Calculated properties

Rh(111)/Pca2_1-Hf0.5Zr0.5O2(111)/Rh(111) junction in short circuit, 8 cation planes thick, ordered alloy, fcc Rh strained to fit the film, abrupt single-domain model, polarization counted from cubic fluorite, at the interface that the polarization points toward | r2SCAN+rVV10 (remark: not checked against measurements) | density of atomic contacts across the interface between film-side O and electrode-side Rh: 6.6 per nm² | smallest interatomic separation between film-side O and electrode-side Rh: 2.02 angstrom | avg. contact length, film O to electrode Rh: 2.06 angstrom | density of atomic contacts across the interface between film-side Zr and electrode-side Rh: 17.7 per nm² | smallest interatomic separation between film-side Zr and electrode-side Rh: 2.87 angstrom | avg. contact length, film Zr to electrode Rh: 3.35 angstrom
a shorted capacitor of tetragonal (P4mm) KNbO3 (001) between Rh-ended RhAl(001) electrodes, 17 cation planes thick, ending in NbO2, CsCl-type RhAl strained to fit the film, abrupt single-domain model, at the interface that the polarization points toward | r2SCAN+rVV10 (remark: not checked against measurements; the electrode is strained by up to 5.6%) | density of atomic contacts across the interface between film-side O and electrode-side Rh: 12.7 per nm² | smallest interatomic separation between film-side O and electrode-side Rh: 2.11 angstrom | avg. contact length, film O to electrode Rh: 2.11 angstrom | density of atomic contacts across the interface between film-side Nb and electrode-side Rh: 25.4 per nm² | smallest interatomic separation between film-side Nb and electrode-side Rh: 2.84 angstrom | avg. contact length, film Nb to electrode Rh: 2.84 angstrom